Compound; Space group; Method; R at λ = 450 nm [%]; R at λ = 550 nm [%]; R at λ = 633 nm [%]; R at λ = 650 nm [%]
Pu3CSb; Pm-3m; DFT (r2SCAN); 36; 44; 46; 46
NbPdAu2; P4/mmm; DFT (r2SCAN); 58; 57; 66; 67